Formula  Symmetry  System  Theory  E$_{surf}$ [J/m2]
LiI  Fm-3m  (110) surface, 10.5 Å film  r2SCAN+rVV10  0.32